Simulation summary

Within HISS, orthorhombic intermetallic Co6GaAl5 (space group Cmmm, orthorhombic) is found to have a density of states within about 0.4 eV of the Fermi energy of 0.237 states/eV per atom.
trigonal Mo2CrRuN4 (molybdenum chromium ruthenium nitride) (space group P-3m1, trigonal) (P-3m1 ordering, 18% unlike pairs) was studied in HSE06, where its density of states within about 0.4 eV of the Fermi energy equals 0.441 states/eV per atom.
Ti2Ta3Si4 (space group P21/c) was studied in r2SCAN+SOC, where its density of states within about 0.4 eV of the Fermi energy equals 0.406 states/eV per atom.
triclinic intermetallic HfNb3In2 (space group P1, triclinic) (-2% equibiaxial strain in (001)) was studied in r2SCAN, where its density of states within about 0.4 eV of the Fermi energy equals 0.702 states/eV per atom, its strain energy equals 11.09 meV/atom and its ⟨σ_∥⟩ (tension positive) equals -4.707 GPa.
orthorhombic IrTl2BiO8 (iridium thallium bismuth oxide) (space group Cmmm, orthorhombic) was studied in AM05, where its density of states within about 0.4 eV of the Fermi energy equals 0.327 states/eV per atom, its electron spin polarization in an energy window around E_F equals 16.75 % and its maximum local spin moment equals 0.466 Bohr magnetons.
trigonal TaMoCN (space group P3m1, trigonal) (+0.5% equibiaxial strain in (0001)) was studied in r2SCAN, where its density of states within about 0.4 eV of the Fermi energy equals 0.389 states/eV per atom, its strain energy equals 1.140 meV/atom and its ⟨σ_∥⟩ (tension positive) equals 3.506 GPa.
triclinic CuWO4 (+2% [001] uniaxial strain) was studied in SOGGA, where its density of states within about 0.4 eV of the Fermi energy equals 0.368 states/eV per atom, its strain energy equals 0.768 meV/atom and its uniaxial stress (tension positive) equals 1.463 GPa.
Within r2SCAN+D3(BJ), triclinic C20H20F6O4PS12 (space group P-1, triclinic) (at p = 1 GPa) is found to have a density of states within about 0.4 eV of the Fermi energy of 0.064 states/eV per atom.